DFT results

| Crystal | System | Method | Calculated smallest direct gap [eV] |
|---|---|---|---|
| pyrophanite (manganese metatitanate) | +3.38% shear strain between [1-100] and [11-20] | PBE | 1.402 |